{"formula": "a 2-atom Ir cluster on fluorinated α-Al2O3(0001), with 15.3 bridging F per nm²", "case": "unreacted with the surface", "xc": "r²SCAN+rVV10", "remark": "this method missed its lab check", "heaped or upright minus flat-lying energy difference [eV]": -0.16}
{"formula": "Al6 cluster adsorbed on monolayer MoSe2", "case": "unreacted with the surface", "xc": "rev-vdW-DF2", "remark": "the same calculation in r2SCAN+rVV10 missed its lab check", "heaped or upright minus flat-lying energy difference [eV]": -0.74}
{"formula": "a 5-atom Re cluster on bare β-Mo2N(001)", "case": "unreacted with the surface", "xc": "r²SCAN+rVV10", "remark": "this method missed its lab check; rests on an intact structure that is metastable against reacting with the surface; the slab's magnetism may be an artefact", "heaped or upright minus flat-lying energy difference [eV]": -1.06}
{"formula": "adsorbed magnesium cluster of 4 atoms on clean ZrN(100)", "case": "unreacted with the surface", "xc": "RPBE", "remark": "the same calculation in r2SCAN+rVV10 missed its lab check; the program warned about an electronic state", "heaped or upright minus flat-lying energy difference [eV]": 1.03}
{"formula": "cluster of 3 Mg atoms on the clean β-Si3N4(0001) surface", "case": "unreacted with the surface", "xc": "r²SCAN+rVV10", "remark": "this method missed its lab check; an atom lies within the surface; the surface is metastable, as it has a lower form", "heaped or upright minus flat-lying energy difference [eV]": 1.13}
{"formula": "Mn ad-cluster of 6 atoms on a freestanding MoS2 sheet one layer thick, lacking one in 16 of its top S atoms", "case": "unreacted with the surface", "xc": "HSE06+D3(BJ)//r²SCAN+rVV10", "remark": "the same calculation in r2SCAN+rVV10 missed its lab check; the program warned about an electronic state; its magnetic state differs between methods; the flat form isn't level", "heaped or upright minus flat-lying energy difference [eV]": -0.39}
{"formula": "Bi ad-cluster of 4 atoms on Pt(111)", "case": "unreacted with the surface", "xc": "PBEsol", "remark": "the same calculation in r2SCAN+rVV10 missed its lab check", "heaped or upright minus flat-lying energy difference [eV]": 2.86}
{"formula": "a 4-atom Nb cluster on bare GaAs(110)", "case": "unreacted with the surface", "xc": "r²SCAN+rVV10", "remark": "this method missed its lab check; a much lower form counts as reacted only by a slightly stretched bond; a larger cell may hold a lower, longer shape; rests on an intact structure that is metastable against reacting with the surface; the flat form isn't level", "heaped or upright minus flat-lying energy difference [eV]": 0.33}
{"formula": "adsorbed molybdenum cluster of 2 atoms on clean monoclinic WO3(001)", "case": "unreacted with the surface", "xc": "r²SCAN+rVV10", "remark": "this method missed its lab check; may include a change of the surface itself; an atom lies within the surface", "heaped or upright minus flat-lying energy difference [eV]": 0.50}
{"formula": "a 4-atom Nb cluster on α-cristobalite SiO2(101) with 2.4 OSiMe3 and 2.4 OH per nm²", "case": "unreacted with the surface", "xc": "PBEsol", "remark": "the same calculation in r2SCAN+rVV10 missed its lab check; may include a change of the surface itself; an atom lies within the surface; the two forms lie at unlike depths, so it's no preference of shape; rests on an intact structure that is metastable against reacting with the surface", "heaped or upright minus flat-lying energy difference [eV]": 0.02}
{"formula": "Mn ad-cluster of 6 atoms on Cu(100)", "case": "unreacted with the surface", "xc": "PBEsol", "remark": "the same calculation in r2SCAN+rVV10 missed its lab check; a larger cell may hold a lower, longer shape", "heaped or upright minus flat-lying energy difference [eV]": 0.75}
{"formula": "a 2-atom Mg cluster on bare WC(0001), ending in W", "case": "unreacted with the surface", "xc": "PBEsol", "remark": "the same calculation in r2SCAN+rVV10 missed its lab check; the heaped form may be barely stable, or a saddle", "heaped or upright minus flat-lying energy difference [eV]": 1.55}
{"formula": "a 6-atom Fe cluster on bare AlN(10-10)", "case": "unreacted with the surface", "xc": "rev-vdW-DF2", "remark": "the same calculation in r2SCAN+rVV10 missed its lab check; a larger cell may hold a lower, longer shape; the flat form isn't level", "heaped or upright minus flat-lying energy difference [eV]": 0.11}
{"formula": "4-atom Sb cluster on θ-TaN(0001) terminated by one monolayer of NH in the next N positions", "case": "unreacted with the surface", "xc": "r²SCAN+rVV10", "remark": "this method missed its lab check; the program warned about an electronic state; the slab's magnetism may be an artefact; an idealized termination", "heaped or upright minus flat-lying energy difference [eV]": -1.42}
{"formula": "Sb ad-cluster of 4 atoms on Rh(111)", "case": "unreacted with the surface", "xc": "r²SCAN+rVV10", "remark": "this method missed its lab check; the program warned about an electronic state; the slab's magnetism may be an artefact", "heaped or upright minus flat-lying energy difference [eV]": 3.16}
{"formula": "Nb2 cluster adsorbed on monolayer MoTe2", "case": "unreacted with the surface", "xc": "r²SCAN+rVV10", "remark": "this method missed its lab check; rests on an intact structure that is metastable against reacting with the surface; the heaped form may be barely stable, or a saddle; the flat form isn't level", "heaped or upright minus flat-lying energy difference [eV]": 0.77}
{"formula": "a 6-atom Re cluster on bare monoclinic HfO2(-111)", "case": "unreacted with the surface", "xc": "HSE06+D3(BJ)//r²SCAN+rVV10", "remark": "the same calculation in r2SCAN+rVV10 missed its lab check; the flat form isn't level", "heaped or upright minus flat-lying energy difference [eV]": -1.47}
{"formula": "4-atom silver cluster on oxygen-covered W(110) (1/2 monolayer, three-fold hollows, 2×1)", "case": "unreacted with the surface", "xc": "PBEsol", "remark": "the same calculation in r2SCAN+rVV10 missed its lab check; a larger cell may hold a lower, longer shape", "heaped or upright minus flat-lying energy difference [eV]": -0.39}
{"formula": "a 2-atom Au cluster on bare InP(110)", "case": "unreacted with the surface", "xc": "r²SCAN+rVV10", "remark": "this method missed its lab check", "heaped or upright minus flat-lying energy difference [eV]": 1.69}
{"formula": "adsorbed tungsten cluster of 6 atoms on clean RuAl(110)", "case": "unreacted with the surface", "xc": "r²SCAN+rVV10", "remark": "this method missed its lab check; the program warned about an electronic state; the slab's magnetism may be an artefact", "heaped or upright minus flat-lying energy difference [eV]": 0.16}
{"formula": "a 4-atom W cluster on bare monoclinic ZrO2(-111)", "case": "unreacted with the surface", "xc": "rev-vdW-DF2", "remark": "the same calculation in r2SCAN+rVV10 missed its lab check", "heaped or upright minus flat-lying energy difference [eV]": 0.07}
{"formula": "a 3-atom Fe cluster on monolayer WS2", "case": "unreacted with the surface", "xc": "r²SCAN+rVV10", "remark": "this method missed its lab check; rests on an intact structure that is metastable against reacting with the surface; the flat form isn't level", "heaped or upright minus flat-lying energy difference [eV]": 0.06}
{"formula": "6-atom In cluster adsorbed on Si(111) whose top Si atoms each carry one CH3", "case": "unreacted with the surface", "xc": "rev-vdW-DF2", "remark": "the same calculation in r2SCAN+rVV10 missed its lab check; may include a change of the surface itself", "heaped or upright minus flat-lying energy difference [eV]": -0.16}